DFT results

DFT-PBE gives MnHgS2 (P-4m2) (remark: not the ground state) a lowest zone-center optical phonon frequency (negative if imaginary) of 43.94 cm^-1. PET-MAD-S 1.6 (machine-learned potential) predicts that TiMo (Cmmm) has a lowest zone-center optical phonon frequency (negative if imaginary) of 169.6 cm^-1. MACE-MPA-0 (machine-learned potential) predicts that ordered GeSe0.25Te0.75 (P4/mmm) has a lowest zone-center optical phonon frequency (negative if imaginary) of -99.14 cm^-1. PET-OMAD-S (machine-learned potential) predicts that ordered In0.5Ga0.25Al0.25Sb (Pm) has a lowest zone-center optical phonon frequency (negative if imaginary) of 30.10 cm^-1. DFT-PBE predicts that wurtzite ZnO (P63mc) (+2% uniaxial strain along [0001], other dimensions held) has a lowest zone-center optical phonon frequency (negative if imaginary) of 92.18 cm^-1. PBE+D3(BJ) predicts that KCuH3 (I4/mcm) (+2.4% uniaxial strain along [110]) (remark: doubtful: the cells may differ in a second way, such as a distortion that only some of them made, so their differences needn't come from the stated change) has a lowest zone-center optical phonon frequency (negative if imaginary) of 73.37 cm^-1. SevenNet-0 (machine-learned potential) predicts that Cd3Al2SiO8 (Cm) has a lowest zone-center optical phonon frequency (negative if imaginary) of -260.8 cm^-1. PET-OMat-S (machine-learned potential) gives PtNi3Ge4 (Pm) a lowest zone-center optical phonon frequency (negative if imaginary) of 78.89 cm^-1. MACE-MPA-0 (machine-learned potential) gives NbRe2 (P-3m1) a lowest zone-center optical phonon frequency (negative if imaginary) of 31.12 cm^-1. PET-OMat-S (machine-learned potential) predicts that ordered TaAs1.5P0.5 (Cm) ([001] axis strained uniaxially by +2%) has a lowest zone-center optical phonon frequency (negative if imaginary) of 118.8 cm^-1. PET-MAD-S 1.6 (machine-learned potential) gives wurtzite Si0.5Ge0.5 (P63mc) ([1-100] axis strained uniaxially by -1.5%) a lowest zone-center optical phonon frequency (negative if imaginary) of 81.98 cm^-1. GFN1-xTB (tight binding) gives In3PAs2 (P63mc) a lowest zone-center optical phonon frequency (negative if imaginary) of 18.26 cm^-1. SevenNet-l3i5 (machine-learned potential) gives InGaAlP3 (P3m1) a lowest zone-center optical phonon frequency (negative if imaginary) of 64.41 cm^-1. DFT (LDA) predicts that GaAlP2 (P3m1) has a lowest zone-center optical phonon frequency (negative if imaginary) of 86.71 cm^-1. WC gives cubic Laves phase LuAl2 (Fd-3m) a lowest zone-center optical phonon frequency (negative if imaginary) of 111.9 cm^-1. optB88-vdW gives tetragonal ZrO2 ((001) biaxial strain, ε = +3.6%) a lowest zone-center optical phonon frequency (negative if imaginary) of -73.75 cm^-1. DFT-PBE gives ordered TiSi0.5Ge0.5 (C2/m) ((001) biaxial strain, ε = +1.2%) a lowest zone-center optical phonon frequency (negative if imaginary) of 76.12 cm^-1. r2SCAN+D4 predicts that Mg2SiO4 (Fd-3m) (under +1.8% shear between [001] and [110]) has a lowest zone-center optical phonon frequency (negative if imaginary) of 207.0 cm^-1. SevenNet-l3i5 (machine-learned potential) predicts that rocksalt InAs (Fm-3m) ((111) biaxial strain, ε = -0.8%) has a lowest zone-center optical phonon frequency (negative if imaginary) of 58.21 cm^-1. DFT-PBEsol predicts that stannite-type CuZn2GaS4 ([001] axis strained uniaxially by -1.5%) has a lowest zone-center optical phonon frequency (negative if imaginary) of 86.43 cm^-1. DFT-PBEsol predicts that SnGe2Si3N8 (Pm) (at 15 GPa) has a lowest zone-center optical phonon frequency (negative if imaginary) of 44.32 cm^-1, an average electronic part of the relative permittivity of 5.174 and a polarization-averaged long-wavelength refractive index of 2.275. PET-OMAD-S (machine-learned potential) gives Sr2CuWS6 (Fm-3m) a lowest zone-center optical phonon frequency (negative if imaginary) of -124.3 cm^-1. DFT-PBE predicts that In2AlNAs2 (Imm2) has a lowest zone-center optical phonon frequency (negative if imaginary) of 44.65 cm^-1. DFT (r2SCAN) gives Ga5AlP6 (C222) ((001) biaxial strain, ε = -2.4%) a lowest zone-center optical phonon frequency (negative if imaginary) of 101.6 cm^-1, an average electronic part of the relative permittivity of 8.944 and a polarization-averaged long-wavelength refractive index of 2.991.